- BaTa2As2O11 (space group No. 166), +2.4% biaxial strain parallel to (11-20), zero out-of-plane strain: r2SCAN strain energy 9.634 meV/atom, mean biaxial stress (tension positive) 3.893 GPa